Mg$_2$TiZn$_6$ in P6/mmm by PBEsol -> elastic stiffness c33 129.1 GPa, elastic stiffness c44 33.30 GPa, isotropic Poisson ratio (VRH) 0.277, longitudinal sound velocity v$_l$ (polycrystalline) 4.911 km/s, isotropic aggregate V$_S$ 2.729 km/s, Debye temperature (elastic) 363.0 K
HfAs in R3m by r2SCAN -> V/N 19.8 A^3/atom